DFT results

| crystal | symmetry | method | formation energy [eV per atom] | experiment |
|---|---|---|---|---|
| LuAgSe2 | I41md | r²SCAN+rVV10 | -1.33 | - |
| NbSiSe4Br4 | P-1 | r²SCAN | -0.76 | - |
| RbTlCl4 | I41/a | GGA-PBE | -1.20 | - |
| Ac2CuGa | Fm-3m | r²SCAN | -0.30 | - |
| EuZnSi | P63/mmc | r²SCAN | -0.58 | - |
| Pr4S5F2 | C2/m | r²SCAN | -2.78 | - |
| Li2SiS3 | Cmc21 | r²SCANh | -1.23 | - |
| Li2PdSb2 | P21/c | r²SCAN | -0.56 | - |
| LiCa2SiN3 | C2/m | HSE | -1.07 | - |
| Ba3Ir7Zn4In4 | Cmmm | r²SCAN | -0.26 | - |
| Na3WO4Cl | P4/nmm | r²SCAN | -2.28 | - |
| cadmium sulphide | Pm-3n | GGA-PBE | -0.59 | CdS (greenockite, P63mc): formation enthalpy -0.839 eV/atom (298.15 K) |
| Ba2FeRuO6 | Fm-3m | r²SCAN+U | -2.26 | - |
| CoMn2ReO6 | R3 | r²SCAN+U | -1.78 | - |
| CaHfO2(OH)2 | P21/c | r²SCAN+rVV10 | -2.69 | - |
| Rb2CoH5 | Fmm2 | r²SCAN | -0.08 | - |
| NiTc2O8 | P-3 | r²SCAN | -1.46 | - |
| VRuP | F-43m | r²SCAN | -0.63 | - |
| TcNiP | Pnma | r²SCAN | -0.54 | - |
| Zr3Ti5Mo | P-62m | r²SCAN | 0.10 | - |
| Rh2HfSi | P63/mmc | GGA-PBE | -0.89 | - |
| MoFeCo4Ga2 | P4/mmm | r²SCAN | -0.17 | - |
| LiCaBi | F-43m | r²SCAN | -0.86 | - |
| Tl2MnO3 | P1 | r²SCAN+U | -1.26 | - |
| WO2Cl2 | Pmc21 | r²SCAN+D4 | -1.80 | WO2Cl2 (phase not stated): formation enthalpy -791 kJ/mol, or -1.64 eV/atom (single crystal) |
| ZnWO4 | F-43m | r²SCAN | -2.06 | ZnWO4 (P2/c): formation enthalpy -1235 kJ/mol, or -2.134 eV/atom (298 K) |
| CoFeS2 | I-42d | r²SCAN | -0.51 | - |
| Cs3ScCl6 | Fm-3m | GGA-PBE | -2.12 | - |
| Tl2HgI4 | Pnma | r²SCAN+rVV10 | -0.52 | - |
| WRe6B3 | P63mc | r²SCAN | -0.25 | - |
| Li2AgBiO4 | C2/m | r²SCAN | -1.18 | - |
| TlHgCl3 | Pm-3m | r²SCAN+rVV10 | -0.94 | - |